{"formula": "thermal ALD of Pt on Pt(111) from PtF6, then NH3, then H2", "case": "doses: 10 Pa for 2 s then 100 Pa for 10 s then 100 Pa for 10 s, with 5 s purges", "xc": "a mean-field microkinetic model on rev-vdW-DF2 (worse than guessing on published processes)", "remark": "this model missed its lab check; saturation is unsure, as dense layers rebuild the surface; the precursor may go on decomposing, so the real window may end far lower; the film may be impure; by-products leave only because the model's crowding weakens their binding", "high-temperature end of the ALD window for a scan from 50 to 400 °C [°C]": 125}
{"formula": "thermal ALD of Rh from Rh(MeCp)(1,3-chd) and H2O2 (precursor first) on Rh(111)", "case": "doses: 10 Pa for 2 s then 100 Pa for 10 s, with 5 s purges, chd: 1,3-cyclohexadiene", "xc": "a mean-field microkinetic model on r2SCAN+rVV10//rev-vdW-DF2 (worse than guessing on published processes)", "remark": "this model missed its lab check; the model has no sink for the precursor's carbon, so any that stays limits growth; no sign that the precursor is stable; the slab's lower magnetic state isn't used", "high-temperature end of the ALD window for a scan from 50 to 400 °C [°C]": 400}